formula  symmetry  case  method  result
NbFe6Ge6  P6/mmm  -  PBEsol+DMFT at 600 K with a fixed double counting, paramagnetic  DMFT spectral gap in the paramagnetic state 0.0 eV; DMFT mass enhancement 2.88; Sommerfeld constant per formula unit calculated within DMFT 222.8 mJ/(mol K²); max. local √⟨m_z²⟩ (DMFT) 2.03 μB; largest PM-state long-lived site magnetic moment along one axis calculated with DMFT 1.21 μB
tetragonal GaCo4Fe3  P4/mmm  -  PBEsol+DMFT at 600 K with a fixed double counting, paramagnetic  DMFT spectral gap in the paramagnetic state 0.0 eV; max. local √⟨m_z²⟩ (DMFT) 2.74 μB; largest PM-state long-lived site magnetic moment along one axis calculated with DMFT 2.50 μB
orthorhombic FeV12Si3  Pmmm  double counting: fixed, kelvin: 600  r2SCAN+DMFT at 600 K with a fixed double counting, paramagnetic  DMFT spectral gap in the paramagnetic state 0.0 eV; DMFT mass enhancement 1.22; largest PM-state long-lived site magnetic moment along one axis calculated with DMFT 0.17 μB
tetragonal Ga3Mn  P42/mnm  -  r2SCAN+DMFT at 600 K with a fixed double counting, paramagnetic  DMFT spectral gap in the paramagnetic state 0.0 eV; max. local √⟨m_z²⟩ (DMFT) 2.07 μB; long-time local moment from DMFT 0.81 μB